At the DFT (r2SCAN) level, Ni₅Pt₄Mn₄ in I4/m (remark: not the ground state) shows a formation energy of -0.3 eV per atom.
At the DFT (r2SCAN) level, Si_N (next to 3 Ga and 1 In) in Ga₃InN₃As in Cm (1 of 12 replaced) shows a density of states within about 0.4 eV of the Fermi level of 0.084 states/eV per atom.
According to HISS, a (100)-oriented surface of Pt₄Rh₃Ru₂ in C2/m (10.9 Å thick) has a work function of 5.2 eV.
At the MS-B86bl level, Ru₆Hf₂C in Fm3̄m shows a formation energy of -0.4 eV per atom.
According to DFT (r2SCAN), Sb_P (q = 0) in Ti₄C₂SbP in P6̄m2 (32-atom simulation cell) has a mean outward shift of the defect site's first shell of neighbours of 0.138 Å and a largest shift of a host atom of 0.143 Å.
According to r2SCAN+rVV10, Au_Y (q = 0) in Al₄AuPt₃Y₂ in P4̄m2 (30-atom host supercell, chemical potentials taken from the elemental phases) has a formation energy of 3.5 eV.
At the hybrid DFT (HSE06) level, GaAl5P5As in Pm shows a calculated widest gap near the Fermi level of 2.133 eV and a calculated gap between filled and empty levels of 2.133 eV.
At the DFT (r2SCAN) level, a (101̄1)-oriented surface of Ni₃Rh₂ in R3̄m (8.9 Å thick) shows a surface energy of 2.4 J/m².